First-principles data

When Y on Sn's site in rutile SnO2 [P42/mnm] (charge -1, atom: O with 2 Sn at 2.00 to 2.02 Å and 1 Y at 2.21 Å, 2.2 Å from the defect) is calculated with PBEsol ΔSCF on r²SCAN geometries (remark: such values missed their lab check), the O 1s XPS chemical shift relative to the defect-free host is -0.86 eV.